[r2SCAN+rVV10] Tl2K2Te2S (space group C2/m): EFG V_zz (K) = 2.37 ×10²¹ V/m², η_Q(K) = 0.31, abs(C_Q) for K = 3.46 MHz, highest K NQR frequency = 1.76 MHz, EFG V_zz (Tl) = -18.4 ×10²¹ V/m², η_Q(Tl) = 0.97
[r2SCAN+rVV10] SbBO3 (space group P-1): EFG V_zz (Sb) = -35.8 ×10²¹ V/m², η_Q(Sb) = 0.14, abs(C_Q) for Sb = 470 MHz, highest Sb NQR frequency = 140 MHz, EFG V_zz (B) = 2.68 ×10²¹ V/m², η_Q(B) = 0.19